Calculated properties

formula & case & functional & remark & result \\
\hline
gaseous Ir(cod) & name: (1,5-cyclooctadiene)iridium & binary-encounter-Bethe (BEB) theory on G0W0 levels//ωB97X-D3(BJ) & not checked against measurements & peak value of the total electron ionisation cross-section Q$_{ion}$ 32.0 Å²; electron energy at the ionization cross section maximum 68 eV \\
gaseous BH2(OEt) & name: ethoxyborane & binary-encounter-Bethe (BEB) theory on Hartree-Fock orbitals with an ωB97M-V threshold & this method missed its lab check & peak value of the total electron ionisation cross-section Q$_{ion}$ 9.02 Å² \\